With r²SCAN+rVV10, we obtain for a surface Cu atom (bonded to O; 1.1 Å below the adsorbate-free surface's top heavy atom; one of 4 alike) beside reacted 1,3-dimethylimidazol-2-ylidene (turned into C5H8N2O (with O from the slab, with no bond to the surface)) on bare Cu$_2$O (111) substrate (coverage 0.81 per nm²) (remark: another termination may be more stable; the surface is metastable, as it has a lower form; includes a rearrangement of the slab; other products may be lower) a Cu–O bond length of 1.86 angstrom.